Computed values

Within r²SCAN+rVV10, a (001)-oriented surface of Y2BaS4 (Pnma, #62) is found to have a surface formation energy of 0.8 J/m2. Within r²SCAN, a (0001)-oriented surface of Hg2Zr3N2 (R-3m, #166) (remark: on (0001), next to Hg) is found to have a r2SCAN dissociative adsorption energy of H2O (adjacent fragments) of 0.58 eV. Within r²SCAN, a (111)-oriented surface of Cd2Mg3Ag2I12 (P2/m, #10) is found to have a surface formation energy of 0.1 J/m2. Ga5Ti2Ge (Cmmm, #65) was studied in r²SCAN, where its D_calc equals 6.95 g/cm3, its decomposition energy ΔEd (compound minus competing phases) equals 25 meV per atom, its atomization energy per atom equals 3.79 eV atom⁻¹ and its D(EF) equals 0.23 per eV per atom. Within r²SCAN, Ba4O(O2)3 (C2/m) is found to have an ion-clamped dielectric constant (r²SCAN) of 3.49. Within r²SCAN, Ta7Te4Se9 (R3, #146) is found to have a D_calc of 8.85 g/cm3, a decomposition energy ΔEd (compound minus competing phases) of 24 meV per atom and an atomization energy per atom of 5.13 eV atom⁻¹. TaRhO4 (Pnc2, #30) was studied in r²SCAN, where its D_calc equals 8.70 g/cm3, its decomposition energy ΔEd (compound minus competing phases) equals 31 meV per atom and its atomization energy per atom equals 6.26 eV atom⁻¹. Within r²SCAN, Be2SiC2 (P-4m2) is found to have a D_calc of 2.85 g/cm3, a decomposition energy ΔEd (compound minus competing phases) of 32 meV per atom and an atomization energy per atom of 5.76 eV atom⁻¹. Zr5Sb3O (P6_3/mcm, #193) was studied in r²SCAN, where its mean atomic volume equals 20 A^3/atom. Within r²SCAN, Al2Zn2Ir5NaAs (P4/nmm, #129) is found to have a theoretical bandgap of 0.0 eV. V3HfO9 (Cc, #9) was studied in r²SCAN+U, where its D_calc equals 3.61 g/cm3 and its decomposition energy ΔEd (compound minus competing phases) equals 51 meV per atom. Ni2Nd2S (R-3m, #166) was studied in r²SCAN, where its shear elastic modulus equals 35 GPa and its modulus of elasticity equals 94 GPa. Within r²SCAN+rVV10, B13C4N13 (Cc, #9) is found to have a bulk elastic modulus of 146 GPa. CeHf6N9 (R-3) was studied in PBEsol, where its D_calc equals 10.02 g/cm3, its decomposition energy ΔEd (compound minus competing phases) equals 99 meV per atom and its D(EF) equals 0.52 per eV per atom. Within HSE06, Hf2GeSeS4 (P2_1/m, #11) is found to have a theoretical bandgap of 1.0 eV. Sn2Ge9Si4 (C222_1, #20) was studied in the study of doping limits (r²SCAN+rVV10, against HSE06's band edges), where its Fermi-level limit for hole doping, measured upward from the top of the valence band equals -0.52 eV. Within r²SCAN, Ba5O4Te (Cmcm, #63) is found to have a D_calc of 5.48 g/cm3, a decomposition energy ΔEd (compound minus competing phases) of 130 meV per atom and an atomization energy per atom of 4.90 eV atom⁻¹. Within r²SCAN, CrLu2O6 (C2/c, #15) is found to have a mean atomic volume of 12 A^3/atom. Ni2Th7O12 (P-3m1) was studied in r²SCANh, where its magnetic moment equals 0.0 μB per atom. Within r²SCAN, ZrNb2N3 (P63/mmc) is found to have a mean atomic volume of 11 A^3/atom. Within r²SCAN, Ru15RhSi16H (I4mm) (no spin) is found to have a mean atomic volume of 12 A^3/atom. Within r²SCAN, ScCdO2 (R-3m, #166) is found to have a magnetic moment of 0.0 μB per atom. Within r²SCAN, the (11-22) surface of YPt2B (P6222) is found to have a surface formation energy of 1.8 J/m2. MoZn4In7Sn4Sb15Br (P1) was studied in r²SCANh, where its magnetic moment equals 0.1 μB per atom.